First-principles data

| crystal | system | functional | remark | result |
|---|---|---|---|---|
| Ta at the coincidence interface of Mo(110) with TiN(001) | one solute atom per 0.84 nm², matched at 12:10 surface cells, rotated by 26.2°, TiN strained by -1.9% and -4.1% | r2SCAN | not checked against measurements; an idealized interface, with no sites tried inside the TiN; the fracture surfaces are metastable | free-surface segregation energy from a substitutional site in bulk Mo (negative if bound) (solute on the TiN fracture surface) 5.05 eV |
| gaseous borazine | B atom (bonded to H and 2 N; one of 3 alike), isolated gas-phase molecule | r2SCAN+rVV10 | - | bond length B-H 1.19 Å; bond length B-N 1.43 Å |
| surface reaction SiCl3OC(CH3)(CHC(CH3)(O))(ads) → SiCl2OC(CH3)(CHC(CH3)(O))(ads) + Cl(ads) on MnP-type RhSi(011) with Si termination (lattice parameters b < a < c) | - | optB88-vdW//rev-vdW-DF2 | the same calculation in rev-vdW-DF2 missed its lab check | energy of the transition state relative to the gas-phase reactant -1.42 eV |
| baddeleyite-type hafnia | complex formed by an Al-for-Hf substitution and a N-for-O substitution, charge +2, at a 3-fold site of O, C1 symmetry, local vibrational mode: the only one | RPBE at r2SCAN's lattice | its lab check passed, but had no case like this | harmonic wavenumber 963 cm-1 |